Fe3Pt7 (C2/m)
functional: r2SCAN
volume: 14.6 Å³ per atom

GdSI (Pmmn)
functional: r2SCAN+rVV10
barrier to sliding: 4.31 meV/Å²

AuCu II
functional: revTPSS
calculated band gap: 0.00 eV

tetragonal AsHfTi (I4/mmm), (001) facet
functional: r2SCAN
surface energy: 2.08 J/m²

monoclinic Pd5Se2Te8 (Cm)
functional: r2SCAN+rVV10
volume: 23.5 Å³ per atom

orthorhombic AlGd3O6 (Cmc2_1)
functional: r2SCAN
volume: 13.6 Å³ per atom

orthorhombic Au5NbPd6 (Cmmm)
functional: r2SCAN
density: 14.76 g/cm³
energy above competing phases: -6 meV/atom
cohesive energy: 4.25 eV/atom
states at Fermi level: 0.31 per eV per atom

orthorhombic Bi2MgO5 (Pbca), (010) facet
functional: r2SCAN
adsorption energy of whole H2 in r2SCAN: -0.06 eV